The (0001) surface of Mg2SCl2 (P-3m1) was studied in r2SCAN+rVV10, where its VBM depth below vacuum equals 7.1 eV.
Within r²SCAN, LiNbO3-type ZnTiO3 (R3c) is found to have a volume of 10 Å^3/atom.